Calculated properties

- fluorine incorporated in place of oxygen in an amorphous Ga-Zn-O network (Ga-to-Zn ratio of 5 to 1), in place of an O atom that had three Ga neighbors at 1.86, 1.86 and 1.95 Å, Fermi level at the bottom of the conduction band, with 1/2 F2 and 1/2 O2 as references: HSE06 (relaxed in HSE06) (remark: a learned potential made the glass; not checked against measurements; one site in one model) formation energy (charge +1) 0.08 eV, formation energy (charge -1) -0.52 eV
- SiH2CH3 adsorbed on Si-terminated Mo3Si(110) precovered with 17.7 Mo per nm², slab area 1.35 × 10⁻¹⁴ cm² per cell: r2SCAN+rVV10//rev-vdW-DF2 (remark: the same calculation in rev-vdW-DF2 missed its lab check on clean surfaces; an adsorbed state may be short-lived) formation energy (against CH4(g), SiH4(g) and H2(g)) -1.87 eV, change in adsorption energy from the clean surface (positive if weaker) -0.67 eV
- CH3CHOH adsorbed on Ru(0001) precovered with 2.0 CH2CHCHCH2 per nm², 1.02 nm² cell: r2SCAN+rVV10//rev-vdW-DF2 (remark: the same calculation in rev-vdW-DF2 missed its lab check on clean surfaces) formation energy (against CH4(g), H2O(g) and H2(g)) 1.46 eV, change in adsorption energy from the clean surface (positive if weaker) 0.22 eV
- atomic H adsorbed on Ru/Si-terminated CsCl-type RuSi(110) precovered with 10.3 H per nm², slab area 0.97 × 10⁻¹⁴ cm² per cell: RPBE//rev-vdW-DF2 (remark: the same calculation in rev-vdW-DF2 missed its lab check on clean surfaces; an adsorbed state may be short-lived) formation energy (against H2(g)) 0.03 eV, change in adsorption energy from the clean surface (positive if weaker) 0.12 eV
- interstitial H close to the a-SiO2/(-201)-oriented β-Ga2O3 interface, 5.9 Å into the amorphous SiO2 from interface 2, bonded to 1 O at charge +1, bonded to 1 Si at charge -1, Fermi level at the VBM of β-Ga2O3, against H2 molecules: HSE06 (remark: one site in one model; not checked against measurements) formation energy (charge 0) 2.31 eV
- CHOH* on Cl-precovered Rh(211), 5.6 Cl nm⁻², slab area 1.07 × 10⁻¹⁴ cm² per cell: rev-vdW-DF2 (remark: this method missed its lab check on clean surfaces) formation energy (against CH4(g), H2O(g) and H2(g)) 1.16 eV
- CH3CH(CH2)NCHCNC(CH3)CH3 adsorbate on the Co/Si-terminated CoSi2(110) facet: rev-vdW-DF2 (remark: this method missed its lab check) formation energy (against CH4(g), NH3(g) and H2(g)) 6.80 eV
- vacant Si site near the interface of SiO2 on 4H-SiC(11-20), 0.7 Å into the 4H-SiC from interface 2, at a site bonded to 3 C + 1 O, Fermi level at the VBM of 4H-SiC, against Si: r²SCAN (remark: one site in one model; the defect moves or rebonds away from this site; includes a wider rearrangement of the stack; its rebonding leaves an atom further out short of a bond; not checked against measurements) formation energy (charge -1) 5.55 eV
- interstitial O near the a-HfO2/a-In2O3 interface, a-In2O3, 5.0 Å from interface 2, neighbours 2 In + 1 O at q = +2, 3 In at q = -2, EF = VBM of a-In2O3, μ from the O2 molecule: HSE06 (remark: one site in one model; the defect moves or rebonds away from this site; its depth differs with its charge; not checked against measurements) formation energy (charge +1) -0.37 eV
- interstitial F in amorphous In-Ga-Zn oxide (In:Ga:Zn = 1:2:1), at a site where it rests at charge -1 as a fluoride ion, with F bonded to Ga at 1.87 Å, In at 2.18 Å, Fermi level at the conduction band minimum, against ½F2: HSE06 (remark: a learned potential made the glass; not checked against measurements; one site in one model; may include the glass's own relaxation; includes a lasting rearrangement of the glass) formation energy (charge -1) -3.97 eV
- SiH3SiHSiH3 on Ni/Si-terminated NiSi(111) with 7.8 preadsorbed Ni atoms/nm², slab area 1.16 × 10⁻¹⁴ cm² per cell: optB88-vdW//rev-vdW-DF2 (remark: the same calculation in rev-vdW-DF2 missed its lab check on clean surfaces; an adsorbed state may be short-lived) formation energy (against SiH4(g) and H2(g)) -3.02 eV, change in adsorption energy from the clean surface (positive if weaker) -1.82 eV
- O interstitial close to the Ge(001)/HfO2 interface, 1.1 Å into the Ge from interface 1, the upper (001) face of Ge against HfO2, bonded to 2 Ge at charge +2, bonded to 1 Ge + 1 Hf at charge -2, Fermi level at the VBM of Ge, against O2 molecules: HSE06 (remark: one site in one model; includes a wider rearrangement of the stack; not converged with the cell's size; not checked against measurements) formation energy (charge +2) -3.37 eV, formation energy (charge +1) -2.60 eV, formation energy (charge 0) -2.59 eV
- N* on Ir(100): rev-vdW-DF2 (remark: this method missed its lab check) formation energy (against NH3(g) and H2(g)) 0.64 eV
- SiH3SiH2 on Si-terminated tetragonal MoSi2(112) with 4.8 preadsorbed Cl atoms per nm², slab area 1.24 × 10⁻¹⁴ cm² per cell: RPBE//rev-vdW-DF2 (remark: the same calculation in rev-vdW-DF2 missed its lab check on clean surfaces; the surface itself rearranges; the layer rearranges into a higher form than its reference, and a lower one may exist) formation energy (against SiH4(g) and H2(g)) 0.79 eV, change in adsorption energy from the clean surface (positive if weaker) 1.16 eV
- H_O in a-SnZnO (Sn:Zn = 2:1), mean over sites, Fermi level at the conduction band minimum, against ½O2 and ½H2: r²SCAN (remark: a learned potential made the glass; not checked against measurements; some of its traps are shallow in r2SCAN, and may ionise in a larger cell; at some sites another trap is over 1 eV lower) formation energy (charge -1) 4.64 eV
- SiH2SiH2/Si-covered δ-Ni2Si(100) (b < a < c, Ni-terminated, 13.4 Si/nm²), slab area 1.05 × 10⁻¹⁴ cm² per cell: RPBE//rev-vdW-DF2 (remark: the same calculation in rev-vdW-DF2 missed its lab check on clean surfaces; the surface itself rearranges) formation energy (against SiH4(g) and H2(g)) -0.39 eV, change in adsorption energy from the clean surface (positive if weaker) 1.29 eV
- single hydrogen atom at an oxygen vacancy site in amorphous In-Al-Zn oxide, cation ratio In:Al:Zn = 3:1:2, mean over sites, Fermi level at the conduction band minimum, against ½O2 and ½H2: HISS (remark: a learned potential made the glass; not checked against measurements) formation energy (charge +1) 3.80 eV
- Ga_As defect close to the pseudomorphic Al0.25Ga0.75As-on-GaAs(001) interface, 0.9 Å into the GaAs from interface 1, at a site bonded to 4 Ga, Fermi level at the VBM of GaAs, against α-Ga and grey As: HISS (remark: one site in one model; a hybrid's energy for a metal is a doubtful reference; not checked against measurements) formation energy (charge -2) 4.27 eV
- Nb on Hf's site near the interface of monoclinic HfO2(001) on amorphous SiO2, 1.0 Å into the monoclinic HfO2 from interface 2, at a site bonded to 7 O, Fermi level at the VBM of monoclinic HfO2, against bcc Nb and hcp Hf: HISS (remark: one site in one model; a hybrid's energy for a metal is a doubtful reference; not checked against measurements) formation energy (charge +1) -1.35 eV, formation energy (charge 0) 3.18 eV, formation energy (charge -1) 8.91 eV
- Si monovacancy near the interface between Si2N2O and Si(001), 0.9 Å into the Si from interface 2, at a site bonded to 1 N + 1 O + 2 Si, Fermi level at the VBM of Si, against Si: HSE06 (remark: one site in one model; not checked against measurements) formation energy (charge +1) 2.56 eV
- In on Al's site near the interface of Al2O3 on As-terminated In0.5Ga0.5As(001), 0.4 Å into the amorphous Al2O3 from interface 1, the upper As-terminated (001) face of In0.5Ga0.5As against Al2O3, at a site bonded to 4 O, Fermi level at the VBM of In0.5Ga0.5As, against tetragonal In and fcc Al: HSE06 (remark: one site in one model; includes a wider rearrangement of the stack; not converged with the cell's size; a hybrid's energy for a metal is a doubtful reference; not checked against measurements) formation energy (charge -1) 4.27 eV, formation energy (charge -2) 4.40 eV
- V_Ge center in the near-interface region of SiO2-on-Si0.75Ge0.25(110) with Si0.75Ge0.25 strained in plane to Si, 2.6 Å into the Si0.75Ge0.25 from interface 2, at a site bonded to 4 Si, Fermi level at the VBM of Si0.75Ge0.25, against Ge: r²SCAN (remark: one site in one model; not checked against measurements) formation energy (charge -1) 3.84 eV, formation energy (charge -2) 4.58 eV
- CHCHC(CC)CC adsorbate on the Al/Ru-terminated RuAl(110) facet: r2SCAN+rVV10//rev-vdW-DF2 (remark: the same calculation in rev-vdW-DF2 missed its lab check; the slab's lower magnetic state isn't used) formation energy (against CH4(g) and H2(g)) 10.27 eV
- AlHCl adsorbate on Al/Cu-terminated η2-CuAl(001) slab (axes b < c < a): r2SCAN+rVV10//rev-vdW-DF2 (remark: the same calculation in rev-vdW-DF2 missed its lab check) formation energy (against Al(s) and HCl(g)) -1.91 eV